[DFT (r2SCAN)] Ti3Ag3Au [Amm2] (remark: doubtful: it includes the strain energy of another functional's geometry): energy relative to the Cmcm order with 56% unlike pairs = -0.241 meV/atom